Simulation summary

Q: What does harmonic transition-state theory on optB88-vdW//rev-vdW-DF2 give for CH₂OH(ads) → HCHO(ads) + H(ads) on Al-terminated D023-ZrAl₃(110) (remark: the same calculation in rev-vdW-DF2 missed its lab check on barriers)?
A: The log10 of the forward rate constant in s⁻¹ at 200 °C is 5.5, the log10 of the forward rate constant in s⁻¹ at 300 °C is 6.7, the log10 of the forward rate constant in s⁻¹ at 400 °C is 7.6 and the log10 of the backward rate constant in site⁻¹ s⁻¹ at 300 °C and unit coverages is 1.6.

Task: estimate the ωB97X-D3(BJ) result for the gas-phase ligand exchange SiH₂(OCH₃)₂ + SiH₄ → 2 SiH₃OCH₃.
Answer: relative entropy of the transition state with respect to the separated reactants at 298 K and 1 bar, singlet pathway -155.2 J/(mol K) and zero-point vibrational energy contribution to the TS enthalpy relative to the separated reactants, singlet path 9.8 kJ/mol

Task: estimate the DFT-HSE06 result for a pair made of Ca at the Y position and Zr at the Y position (CaY–ZrY) in cubic Y₂O₃ (Ia3̄) (most stable configuration of each charge state) (remark: the supercell may bias an open shell's anisotropy; not checked against measurements).
Answer: biaxial strain coefficient of the defect formation energy ((001) plane, tensile positive), lowest value over all orientations, charge state +1, Fermi energy at the valence-band edge 22 meV/%, maximum dE_f/dε over defect orientations for biaxial tensile strain in the (001) plane, q = +1, EF at the VBM 48 meV/%, lowest slope of formation energy vs. tensile strain among defect orientations, uniaxial stress along [110], charge +1, Fermi level at the valence band maximum -4 meV/% and maximum strain derivative of the defect formation energy over orientations, uniaxial tension along [110], charge state +1, Fermi level at the VBM 42 meV/%

Q: What does ωB97M-V//ωB97X-D3(BJ) give for the reaction NbCl₅(C₂H₄)⁺(g, rearranged) → NbCl₄(C₂H₄)⁺(g) + Cl(g) (remark: not checked against measurements)?
A: The energy change on dissociation at 0 K is 1.23 eV.